Simulation summary

## 6-cation-layer free-standing (10-10) slab of hexagonal wurtzite AlN (P63mc), 2×1 supercell, 2 HF adsorbed on each surface per 31 Å² cell
one-shot HSE06 on r2SCAN+rVV10 orbitals and geometries results
remark: not checked against measurements
surface energy (mean of both faces, relative to the crystal and free HF at 0 K): -1.22 J/m2
energy relative to the bulk wurtzite (P63mc) phase and free HF at 0 K: -195.5 meV per cation
energy change from the bare film (per HF taken up, negative if favorable): -3.448 eV